First-principles data

1. tetragonal TaIrNiZn (I-4m2): DFT-PBEsol atomic volume 13.7 A^3/atom
2. tetragonal Cs2PbCl3I (I4mm): DFT (r2SCAN) atomic volume 42.4 A^3/atom
3. cubic MnRh2Ga (Fm-3m), uniaxially strained by +1.5% along [001]: DFT (LDA) N(E) within ~0.2 eV of E_F 0.598 states/eV per atom, mean Fermi velocity ⟨v_F⟩ 2.105 10⁵ m/s, spin polarisation near the Fermi level 88.49 %, largest on-site spin moment 3.214 μ_B, strain energy 1.731 meV per atom, uniaxial stress (tension positive) 2.758 GPa
4. trigonal HfZrTiSe6 (P3m1), constrained to the HfZrTiS6 lattice: r2SCAN+D3(BJ) avg. NN distance r_NN 2.597 Å, ⟨d_NN⟩ (Se site, 3-fold coordination) 2.598 Å
5. tetragonal FeCu2Al4 (I4/mmm): DFT-PBEsol atomic volume 13.7 A^3/atom
6. K2PdSe2 (Cmc21): r2SCAN+D3(BJ)-ATM theoretical E_g^dir 1.532 eV
7. tetragonal ordered K0.5Na0.5LiSe (P4mm): DFT-PBEsol frequency of the lowest Γ-point optical mode (negative values denote imaginary frequencies) 92.11 cm-1, threshold energy for strong absorption (10 per micrometer) 3.386 eV, reflectance at 589 nm 17.40 %, refractive index n (λ = 589 nm) 2.431, optical constant k at λ = 589 nm 0.006, refractive index n (λ = 193 nm) 1.906
8. CrB-type YGe (Cmcm): HSEsol frequency of the lowest Γ-point optical mode (negative values denote imaginary frequencies) 114.7 cm-1
9. cubic K2VMnF6 (Fm-3m): PBEsol+U frequency of the lowest Γ-point optical mode (negative values denote imaginary frequencies) -63.17 cm-1
10. monoclinic ordered CsK0.5Rb0.5PtC2 (Cm): hybrid DFT (HSE06) theoretical band gap E_g 1.92 eV
11. monoclinic Cs2Al2P2S (C2/m): DFT-PBEsol aggregate shear-wave velocity V_S 2.369 km/s, elastic-constant Debye temperature T_D 259.9 K
12. monoclinic BeZnCd4Se6 (Cm): hybrid DFT (HSE06) theoretical band gap E_g 2.01 eV
13. orthorhombic Cu2HgSiSe2Te2 (Fmm2): DFT-PBEsol N(E) within ~0.2 eV of E_F 0.059 states/eV per atom, G_Hill 22.98 GPa, VRH Young's modulus 61.27 GPa, polycrystalline Poisson's ratio ν (Hill average) 0.333, polycrystalline P-wave velocity 3.765 km/s, aggregate shear-wave velocity V_S 1.884 km/s
14. NaLiGa2S4 (I-4): r2SCAN+D3(BJ) theoretical E_g^dir 3.462 eV
15. tetragonal ZrRuIr6 (P4/mmm): MACE-MPA-0 (machine-learned potential) (remark: without LO-TO splitting) maximum zone-center phonon frequency (no LO-TO splitting) 198 cm-1
16. tetragonal MoPt3 (P4/mmm): DFT (LDA) heat of formation -0.30 eV per atom
17. rhombohedral Zr2CS (R3m): DFT-PBEsol (remark: doubtful: the average over energy may be far from the value at the Fermi level itself, and can even change the other way) N(E) within ~0.2 eV of E_F 0.118 states/eV per atom
18. tetragonal HfZr2Ru3 (P4/mmm), uniaxially strained by -4.5% along [001]: hybrid DFT (HSE06) frequency of the lowest Γ-point optical mode (negative values denote imaginary frequencies) 85.18 cm-1
19. Sc3SeO2 (Immm): hybrid DFT (HSE06) frequency of the lowest Γ-point optical mode (negative values denote imaginary frequencies) -150.2 cm-1
20. hexagonal ZrNbSiC (P-6m2): DFT-PBEsol N(E) within ~0.2 eV of E_F 0.502 states/eV per atom, G_Hill 76.07 GPa, VRH Young's modulus 201.3 GPa, second-order elastic constant C11 237.2 GPa, second-order elastic constant C12 159.1 GPa, second-order elastic constant C13 157.9 GPa
21. monoclinic ScBiS2 (C2/c): MACE-MPA-0 (machine-learned potential) heat of formation -1.24 eV per atom
22. rhombohedral ordered Sn0.5Ge0.5S0.25Se0.75 (R3m): MACE-MPA-0 (machine-learned potential) frequency of the lowest Γ-point optical mode (negative values denote imaginary frequencies) 41.01 cm-1
23. hexagonal SrRhP (P63/mmc): DFT-PBEsol atomic volume 20.9 A^3/atom
24. orthorhombic BaMg2Au (Cmcm): DFT-PBEsol atomic volume 27.1 A^3/atom